{"compound": "HfSiO4", "space_group": "I4_1/amd", "system": "nearest-neighbor F_O–V_Hf pair, charge 0, spin 1/2, about C1 symmetry, nucleus: O with 1 Si at 1.63 Å and 2 Hf at 2.11 to 2.28 Å, 2.82 Å from the atom with the most spin", "method": "DD-PBE0 on HSE06 geometries", "remark": "this charge is never the stable one", "isotropic ¹⁷O hyperfine coupling a [MHz]": -4.45, "axial ¹⁷O hyperfine coupling b (A∥ = a + 2b) [MHz]": -3.98, "quadrupole coupling eQVzz/h of ¹⁷O [MHz]": 3.06, "net spin on the atom (in its Voronoi cell) [electrons]": 0.020}
{"compound": "monoclinic ZrO2", "system": "nearest-neighbor La_Zr–Ta_Zr pair, charge -1, spin 1/2, about C1 symmetry, nucleus: O with 3 Zr at 2.09 to 2.36 Å, 1 Ta at 2.23 Å and 1 O at 2.39 Å, 2.23 Å from the atom with the most spin", "method": "DD-PBE0 on HSE06 geometries", "isotropic ¹⁷O hyperfine coupling a [MHz]": 0.21, "axial ¹⁷O hyperfine coupling b (A∥ = a + 2b) [MHz]": -3.26, "net spin on the atom (in its Voronoi cell) [electrons]": 0.035}
{"compound": "MgO", "space_group": "Fm-3m", "system": "F on O's site next to a vacancy of Mg, charge +1, spin 1, about Cs symmetry, nucleus: O with 5 Mg at 2.04 to 2.08 Å, 3.04 Å from the atom with the most spin, mean of 2 alike", "method": "DFT-HSE06", "remark": "HSE06, which gave the structure, may spread the hole too far", "isotropic ¹⁷O hyperfine coupling a [MHz]": -6.36, "axial ¹⁷O hyperfine coupling b (A∥ = a + 2b) [MHz]": -8.55, "quadrupole coupling eQVzz/h of ¹⁷O [MHz]": -1.39, "field-gradient asymmetry η": 0.53, "net spin on the atom (in its Voronoi cell) [electrons]": 0.114, "net s spin on the atom (in its PAW sphere) [electrons]": 0.003}
{"compound": "ordered Hf0.5Zr0.5O2", "space_group": "Pc", "system": "nearest-neighbor Mg_Hf–W_Hf pair, polar orthorhombic phase, Hf and Zr in alternate (001) planes, charge -1, spin 1/2, about C1 symmetry, nucleus: O with 1 W at 1.95 Å, 1 Zr at 2.21 Å and 1 Hf at 2.24 Å, 1.95 Å from the atom with the most spin", "method": "DD-PBE0 on HSE06 geometries", "isotropic ¹⁷O hyperfine coupling a [MHz]": 0.23, "axial ¹⁷O hyperfine coupling b (A∥ = a + 2b) [MHz]": -8.92, "quadrupole coupling eQVzz/h of ¹⁷O [MHz]": 3.78, "net spin on the atom (in its Voronoi cell) [electrons]": 0.060}
{"compound": "tetragonal SrTiO3", "space_group": "I4/mcm", "system": "Os on Ti's site, charge +1, spin 3/2, about C1 symmetry, nucleus: O with 2 Ti at 1.87 to 2.04 Å and 2 Sr at 2.69 to 2.70 Å, 4.3 Å from the atom with the most spin", "method": "DFT-HSE06", "remark": "some of the distortion may be the host's own", "isotropic ¹⁷O hyperfine coupling a [MHz]": -0.35, "axial ¹⁷O hyperfine coupling b (A∥ = a + 2b) [MHz]": -0.47, "quadrupole coupling eQVzz/h of ¹⁷O [MHz]": -0.99, "field-gradient asymmetry η": 0.08, "net spin on the atom (in its Voronoi cell) [electrons]": 0.006, "net p spin on the atom (in its PAW sphere) [electrons]": 0.005}
{"compound": "α-quartz GeO2", "space_group": "P3121", "system": "Hf on Ge's site next to interstitial H, charge 0, spin 1/2, about C1 symmetry, nucleus: O with 2 Ge at 1.73 to 1.78 Å, 1.78 Å from the atom with the most spin", "method": "DFT-HSE06", "remark": "this charge is never the stable one", "isotropic ¹⁷O hyperfine coupling a [MHz]": -38.7, "axial ¹⁷O hyperfine coupling b (A∥ = a + 2b) [MHz]": -4.02, "quadrupole coupling eQVzz/h of ¹⁷O [MHz]": -7.86, "field-gradient asymmetry η": 0.46, "net spin on the atom (in its Voronoi cell) [electrons]": 0.026, "net s spin on the atom (in its PAW sphere) [electrons]": 0.004}
{"compound": "α-Al2O3", "space_group": "R-3c", "system": "Cd on Al's site, charge 0, spin 1/2, about C1 symmetry, nucleus: O with 3 Al at 1.81 to 1.92 Å and 1 Cd at 2.05 Å, 2.81 Å from the atom with the most spin", "method": "DFT-HSE06", "isotropic ¹⁷O hyperfine coupling a [MHz]": -6.44, "axial ¹⁷O hyperfine coupling b (A∥ = a + 2b) [MHz]": -11.0, "quadrupole coupling eQVzz/h of ¹⁷O [MHz]": 2.26, "field-gradient asymmetry η": 0.40, "net spin on the atom (in its Voronoi cell) [electrons]": 0.060, "net s spin on the atom (in its PAW sphere) [electrons]": 0.001}
{"compound": "monoclinic HfO2", "system": "nearest-neighbor Ca_Hf–S_O pair, charge +1, spin 1/2, on the O site with 3 Hf at a mean 2.08 Å, about C1 symmetry, nucleus: O with 1 S at 1.64 Å, 2 Hf at 2.19 to 2.26 Å and 1 Ca at 2.38 Å, 1.64 Å from the atom with the most spin", "method": "DFT-HSE06", "remark": "this charge is never the stable one", "isotropic ¹⁷O hyperfine coupling a [MHz]": -20.9, "axial ¹⁷O hyperfine coupling b (A∥ = a + 2b) [MHz]": -26.1, "quadrupole coupling eQVzz/h of ¹⁷O [MHz]": -8.28, "field-gradient asymmetry η": 0.11, "net spin on the atom (in its Voronoi cell) [electrons]": 0.142, "net s spin on the atom (in its PAW sphere) [electrons]": 0.003}
{"compound": "α-quartz SiO2", "space_group": "P3221", "system": "Mg on Si's site next to S on O's site, charge +1, spin 1/2, about C1 symmetry, nucleus: O with 2 Si at 1.61 to 1.64 Å, 3.01 Å from the atom with the most spin", "method": "DFT-HSE06", "remark": "this charge is never the stable one", "isotropic ¹⁷O hyperfine coupling a [MHz]": -14.1, "axial ¹⁷O hyperfine coupling b (A∥ = a + 2b) [MHz]": -2.17, "quadrupole coupling eQVzz/h of ¹⁷O [MHz]": -5.84, "field-gradient asymmetry η": 0.24, "net spin on the atom (in its Voronoi cell) [electrons]": 0.015, "net s spin on the atom (in its PAW sphere) [electrons]": 0.002}
{"compound": "zircon (ZrSiO4)", "system": "nearest-neighbor Al_Si–V_O pair, charge 0, spin 1/2, about Cs symmetry, nucleus: O with 1 Al at 1.72 Å and 2 Zr at 2.05 to 2.22 Å, 1.72 Å from the atom with the most spin, mean of 2 alike", "method": "PBEsol on HSE06 geometries", "isotropic ¹⁷O hyperfine coupling a [MHz]": -12.2, "axial ¹⁷O hyperfine coupling b (A∥ = a + 2b) [MHz]": -3.38, "quadrupole coupling eQVzz/h of ¹⁷O [MHz]": 1.33, "net spin on the atom (in its Voronoi cell) [electrons]": 0.022}
{"compound": "rutile (TiO2)", "system": "Ru_Ti, charge +1, spin 3/2, about D2h symmetry, nucleus: O with 3 Ti at 1.94 to 1.99 Å, 4.57 Å from the atom with the most spin, mean of 8 alike", "method": "DFT-HSE06", "isotropic ¹⁷O hyperfine coupling a [MHz]": -0.11, "axial ¹⁷O hyperfine coupling b (A∥ = a + 2b) [MHz]": -0.24, "net spin on the atom (in its Voronoi cell) [electrons]": 0.003, "net p spin on the atom (in its PAW sphere) [electrons]": 0.002}
{"compound": "β-Ga2O3", "space_group": "C2/m", "system": "Ca on Ga's site next to a vacancy of O, charge +2, spin 1/2, on the Ga site with 4 O at a mean 1.84 Å and the O site with 3 Ga at a mean 1.91 Å, about C1 symmetry, nucleus: O with 3 Ga at 1.86 to 1.90 Å, 2.89 Å from the atom with the most spin", "method": "DD-PBE0 on HSE06 geometries", "isotropic ¹⁷O hyperfine coupling a [MHz]": -3.67, "axial ¹⁷O hyperfine coupling b (A∥ = a + 2b) [MHz]": -4.98, "quadrupole coupling eQVzz/h of ¹⁷O [MHz]": 5.88, "net spin on the atom (in its Voronoi cell) [electrons]": 0.025}
{"compound": "cubic Y2O3", "space_group": "Ia-3", "system": "F on O's site next to Ge on Y's site, charge -1, spin 1/2, on the Y site with 6 O at a mean 2.28 Å, about C1 symmetry, nucleus: O with 1 Ge at 1.92 Å and 3 Y at 2.26 to 2.42 Å, 1.92 Å from the atom with the most spin", "method": "DD-PBE0 on HSE06 geometries", "isotropic ¹⁷O hyperfine coupling a [MHz]": -4.61, "axial ¹⁷O hyperfine coupling b (A∥ = a + 2b) [MHz]": -6.98, "quadrupole coupling eQVzz/h of ¹⁷O [MHz]": -3.12, "net spin on the atom (in its Voronoi cell) [electrons]": 0.050}
{"compound": "B4 ZnO", "system": "Pd_Zn, charge 0, spin 1, about Cs symmetry, nucleus: O with 3 Zn at 1.93 to 1.97 Å and 1 Pd at 2.13 Å, 2.13 Å from the atom with the most spin, mean of 2 alike", "method": "DD-PBE0 on HSE06 geometries", "isotropic ¹⁷O hyperfine coupling a [MHz]": -11.7, "axial ¹⁷O hyperfine coupling b (A∥ = a + 2b) [MHz]": -6.57, "quadrupole coupling eQVzz/h of ¹⁷O [MHz]": -0.83, "net spin on the atom (in its Voronoi cell) [electrons]": 0.101}